DFT results

Ga substituting for B (Ga_B) in calcite-type YbBO₃ (on 1 of 8 sublattice sites) was studied in MACE-MPA-0 (machine-learned potential), where its substitution energy E_sub equals 2.5 eV.
Within MACE-MPA-0 (machine-learned potential), hexagonal Y₂Pd₆Sb₃ (space group No. 189) is found to have an elastic tensor component C44 of 24.48 GPa, a Poisson's ratio (Hill) of 0.393, a vL (polycrystal) of 3.409 km s⁻¹, an isotropic aggregate VS of 1.431 km s⁻¹ and an elastic Debye temperature θD of 175.3 K.
Within DFT-HSE06, the neutral B interstitial (Bᵢ) in triclinic ScCu₂Zn₁₀ (space group No. 2) (cell size N_atoms = 26) is found to have an electronic DOS in a window of about ±0.4 eV centered on the Fermi energy of 0.201 states/eV per atom.
monoclinic K₂OsBr₆ (110) (space group No. 12) (11.7 Å thick film) was studied in DFT-HSE06, where its ionization energy equals 6.2 eV.
The (10-10) surface of HfMoAs (space group P-62m) (6.1 Å film) was studied in WC, where its electronic DOS in a window of about ±0.2 eV centered on the Fermi energy equals 0.750 states/eV per atom.
Within DFT-r2SCAN, a neutral O vacancy (V_O) (next to 2 Mg and 2 Ni) in orthorhombic MgNi₂O₅ (space group No. 20) (32-atom cell, μi = μi(pure element)) is found to have an energy of formation of 3.2 eV.
trigonal Zr₆N₆Te₂S (space group No. 162) was studied in DFT (LDA), where its electronic DOS in a window of about ±0.4 eV centered on the Fermi energy equals 0.084 states/eV per atom.
Within PET-OMAD-S (machine-learned potential), hexagonal Pt₃In (0001) (space group No. 194) (6.9 Å thick film) is found to have a surface energy of 1.4 J m⁻².
Within DFT (LDA), monoclinic Sc₈C₂N₃ (110) (space group No. 12) (16.6 Å thick film) is found to have a calculated Eg of 0.0 eV.
rhombohedral Zr₂B (space group No. 160) was studied in DFT (LDA), where its electronic DOS in a window of about ±0.2 eV centered on the Fermi energy equals 0.813 states/eV per atom.
Within r2SCAN+SOC, orthorhombic Zr₃SiN (100) (space group No. 63) (5.1 Å thick film) is found to have an E_vac − EF of 3.3 eV.
A neutral Cd vacancy (site 6 of 6) in Cd6SSe2Te3 (space group Cm) (36-atom cell, from the pure elements) was studied in MACE-MPA-0 (machine-learned potential), where its energy of formation equals 1.7 eV.
tetragonal Ni₅CuAl₄ (110) (space group No. 123) (8.1 Å thick film) was studied in SOGGA (remark: doubtful), where its electronic DOS in a window of about ±0.2 eV centered on the Fermi energy equals 0.539 states/eV per atom.
Within r2SCAN+rVV10, hexagonal Mg₃NiPd₂Ga₃ (space group No. 189) (remark: doubtful: it includes the strain energy of another functional's geometry) is found to have a ΔE_mix vs. P6̄2m MgPdGa and P6̄2m MgNiGa of -20.91 meV/atom.
Within r2SCAN+rVV10, orthorhombic CaMgGe (100) (space group No. 62) (18.5 Å thick film) is found to have a surface energy of 1.0 J m⁻².
Within r2SCAN+D3(BJ)-ATM, P substituting for Se in Fr2PdSe2 (space group Immm) (1 in 14) (remark: doubtful: it includes the strain energy of another functional's geometry) is found to have a substitution energy E_sub of 1.7 eV.